DFT results

Formula, Symmetry, Method, Remark, Result, experiment
Li3Au2Ga3, P-4m2, DFT-PBEsol, -, ρ_calc 8.72 g cm⁻³; density of states at the Fermi level 0.25 per eV per atom, -
LiTiNiGa, F-43m, r2SCAN+rVV10, -, lowest zone-center optical phonon frequency 213 cm⁻¹; wavenumber of the highest vibrational mode at the Brillouin zone center with TO–LO splitting 485 cm⁻¹, -
AgAlGeSe4, I-4, DFT-r2SCAN, -, ε(0) 8.9, -
BeHCl, I212121, DFT-r2SCAN, -, total magnetic moment per atom 0.00 μ_B/atom, -
cubic Laves phase LaAl2, Fd-3m, linear response in r2SCAN, -, λ_e-ph 0.63, -
monoclinic As2Se3, P21/c, r2SCAN+rVV10, -, enthalpy of formation -0.14 eV atom⁻¹, "formation enthalpy = -102.5 kJ/mol (monoclinic, 298.15 K)"
Pd2CdZn, P4/mmm, DFT-r2SCAN, -, 300 K resistivity of 8-nm-wide square nanowires calculated with the r²SCAN functional 14.5 micro-ohm cm, -
Th2Bi2AsSe, P4mm, DFT-PBEsol, -, volume per atom 27.1 Å³ per atom, -
Re3Be2Al, P4/mmm, DFT-r2SCAN, -, total magnetic moment per atom 0.00 μ_B/atom, -
NbSeS3, P1, r2SCAN+rVV10, -, enthalpy of formation -0.71 eV atom⁻¹, -
Ba2Au5Al5, Amm2, DFT-r2SCAN, -, enthalpy of formation -0.69 eV atom⁻¹, -
Ta5Mo2, I4/mmm, DFT-r2SCAN, -, "avg. imaginary dielectric constant from band-to-band transitions (800–2500 nm) 27.4; volume-normalized absorption cross-section of a small spherical particle in water, averaged over λ = 700–1350 nm 5.6 μm² per μm³; volume-normalized absorption cross-section of a small spherical particle in water, averaged over λ = 400–700 nm 13.3 μm² per μm³", -
Na2Zn(N3)4, I-42m, DFT-r2SCAN, -, ρ_calc 2.17 g cm⁻³; energy above the lowest-energy combination of other phases 218 meV per atom; cohesive energy per atom 3.93 eV atom⁻¹, -
AuGaPo2, I-42d, HSE06 with spin-orbit coupling, -, "E_g (HSE06+SOC) 0.00 eV; signed inversion gap at the HSE06 level (positive if normal, negative if inverted) -0.11 eV; topologically nontrivial band gap calculated with HSE06 0.00 eV", -
zircon-type ThGeO4, -, Boltzmann equation in PBEsol, -, "mean phonon contribution to the thermal conductivity κ_ph (600 K, PBEsol) 5.09 W/mK", -
AgSb2Se3Br, C2/m, r2SCAN+rVV10, without LO-TO splitting, top zone-centre optical mode 202 cm⁻¹, -
PtAsP, P213, DFT-r2SCAN, -, volume per atom 16.8 Å³ per atom, -
CsBaI3, Pnma, r2SCAN+rVV10, -, ρ_calc 4.54 g cm⁻³; energy above the lowest-energy combination of other phases 25 meV per atom; cohesive energy per atom 3.44 eV atom⁻¹, "CsBaI3 (phase not stated): density = 4.8 g/cm³ (single crystal, Eu-doped)"
Zr6BiSb, Pm-3, linear response in PBEsol, -, λ_e-ph 1.29, -
SeBr2Cl2, I-42m, "r2SCAN+rVV10 with independent particles and HSE06's gap, at 589 nm", -, optical birefringence at λ = 589 nm (provided ħω is below the direct bandgap) 0.206; n at 589 nm (for ħω < direct E_g) 2.50, -
RhAsS, P213, "r2SCAN, of the electrons alone", -, index of refraction (n) 4.110; birefringence 0.000, -
BiAlWO6, P3, r2SCAN+D4, -, enthalpy of formation -2.37 eV atom⁻¹, -
RbGeIBr2, Amm2, r2SCAN+rVV10, -, enthalpy of formation -1.06 eV atom⁻¹, -
NaHgSn, P63/mmc, r2SCAN+rVV10, -, enthalpy of formation -0.19 eV atom⁻¹, -